Computed values

Formula  Space group  Method  Remark  E_mix (ref. GaLaO3 and GaYO3, both R-3c) [meV atom⁻¹]
Ga2LaO6Y  R32  MACE-MPA-0 (machine-learned potential)  doubtful: the cell and its end members may not have kept one structure  3.899